Simulation summary

crystal	case	theory	remark	result
HCl adsorbate on the (0001) surface of α-quartz SiO2 with a geminal silanol coverage of 9.7 per nm²	adsorbed as the whole molecule, 0.70 per square nanometre	HSE06-D3//r2SCAN+rVV10	the same calculation in r2SCAN+rVV10 missed its lab check	Ead (negative values indicate attraction to the surface) -0.33 eV
CHF3 on rutile TiO2(110) with a fluorinated surface of 5.2 terminal and 5.2 bridging F per nm²	adsorbed as the whole molecule, 0.87 per square nanometre	rev-vdW-DF2//r2SCAN+rVV10	not checked against measurements; depends on the slab's thickness; the surface is metastable, as it has a lower form	Ead (negative values indicate attraction to the surface) -0.18 eV
BHCl2(ads) on Mo(110)	-	optB88-vdW//rev-vdW-DF2	the same calculation in rev-vdW-DF2 missed its lab check	adsorption energy, with more negative values meaning stronger binding -2.32 eV; formation energy relative to HCl(g), BH3(g) and H2(g) -4.10 eV
C2H4 on O-precovered Ru(0001) (quarter monolayer, hcp hollows, 2×2 periodicity)	adsorbed as the whole molecule, 0.99 per square nanometre	r2SCAN+rVV10	not checked against measurements	Ead (negative values indicate attraction to the surface) -1.33 eV
Co(CO)3(NO) on fluorinated α-Al2O3(0001) with 15.3 bridging F/nm²	adsorbed as the whole molecule, 0.73 per square nanometre	ωB97M-V//r2SCAN+rVV10	not checked against measurements	Ead (negative values indicate attraction to the surface) -0.41 eV
MoO2Cl2 adsorbed on bare Pd(111)	coverage 0.95 per nm², intact	r2SCAN+rVV10	this method missed its lab check; at best metastable, as a reacted form is lower in r2SCAN+rVV10	Ead (negative values indicate attraction to the surface) -1.74 eV
AlMe3 adsorbed on Si(100)-(2×1), with one OH and one H on each dimer, and every OH on the same side of the row	adsorbed as the whole molecule, 0.85 per square nanometre	r2SCAN+rVV10	not checked against measurements; counts from the monomer, though the vapour can be largely dimers; at best metastable, as a reacted form is lower in r2SCAN+rVV10	Ead (negative values indicate attraction to the surface) -1.30 eV
CH3CHNCH3 adsorbed on RhSi(011) (MnP type, b < a < c setting) with Si termination	-	RPBE//rev-vdW-DF2	the same calculation in rev-vdW-DF2 missed its lab check	adsorption energy, with more negative values meaning stronger binding -0.63 eV; formation energy relative to CH4(g), NH3(g) and H2(g) 3.17 eV
AlMe2Cl adsorbed on bare amorphous HfO2	adsorbed as the whole molecule, 0.84 per square nanometre	ωB97M-V//r2SCAN+rVV10	not checked against measurements; one small patch, and a learned potential made the glass; counts from the monomer, though the vapour can be largely dimers	Ead (negative values indicate attraction to the surface) -3.36 eV
β-Si3N4(0001) with 6.0 F and 6.0 NH per nm² and adsorbed SiHCl3	adsorbed as the whole molecule, 0.67 per square nanometre	r2SCAN+rVV10	not checked against measurements	Ead (negative values indicate attraction to the surface) -0.45 eV
F adatom on a bare Cu(100) slab	at an adsorbate coverage of 0.99 per square nanometre	RPA@PBEsol//r2SCAN+rVV10	not checked against measurements	Ead (negative values indicate attraction to the surface) -3.55 eV
CH3CCH/TiN(100) with mixed N/Ti termination	-	r2SCAN+rVV10//rev-vdW-DF2	the same calculation in rev-vdW-DF2 missed its lab check	adsorption energy, with more negative values meaning stronger binding -0.77 eV; ΔEf [CH4(g)/H2(g) reference] 4.54 eV